Simulation summary

With vdW-DF2, we obtain for the (110) surface of CoNiZn2 (Fm-3m) (6.0 Å film) (remark: doubtful: it includes the strain energy of another functional's geometry) a surface energy of 1.53 J/m². Calculations on the (001) surface of KGaH2 (Cmcm) (13.5 Å film) with r2SCAN+D3(BJ)-ATM+SOC (remark: doubtful: it includes the strain energy of another functional's geometry) yield a surface energy of 0.69 J/m². With PET-MAD-S 1.6 (machine-learned potential), we obtain for the (001) surface of Pd3AgZn (C2/m) (7.0 Å film) a surface energy of 1.45 J/m². With HSE06 hybrid DFT, we obtain for the (101) surface of Au2SiTe4 (I-42m) (15.6 Å film) (remark: doubtful: it includes the strain energy of another functional's geometry) a surface energy of 0.16 J/m². Calculations on the (100) face of SrPdP (I4_1md) (8.4 Å slab) with MS1 (remark: doubtful: it includes the strain energy of another functional's geometry) yield a surface energy of 0.98 J/m². With EAM (force field), we obtain for the (100) face of Ag3Al (C2/m) (6.0 Å slab) a surface energy of 0.99 J/m². Calculations on the (100) face of Ga2BiSbO8 (Cmmm) (9.7 Å slab) with DFT-LDA (remark: doubtful: it includes the strain energy of another functional's geometry) yield a surface energy of 1.93 J/m². With HSE06 hybrid DFT, we obtain for the (11-20) surface of LaSc2NO2 (P-3m1) (6.4 Å film) (remark: doubtful: it includes the strain energy of another functional's geometry) a surface energy of 1.82 J/m². Calculations on the (100) face of LiSrBi (Pnma) (12.1 Å slab) with WC (remark: doubtful: it includes the strain energy of another functional's geometry) yield a surface energy of 0.85 J/m². In experiments on Ga (Cmce), the mean surface energy is 0.767 J/m² (283 to 293 K). With TM, we obtain for the (010) face of Ga (Cmcm) (16.0 Å slab) (remark: doubtful: it includes the strain energy of another functional's geometry) a surface energy of 0.93 J/m². With r2SCAN+D3(BJ)-ATM, we obtain for the (010) face of ordered Ga0.5Al0.5As0.5Sb0.5 (Pmm2) (10.5 Å slab) a surface energy of 0.77 J/m². With SOGGA, we obtain for the (100) surface of Ta4AlGe (I422) (12.5 Å film) (remark: doubtful: it includes the strain energy of another functional's geometry) a surface energy of 2.95 J/m².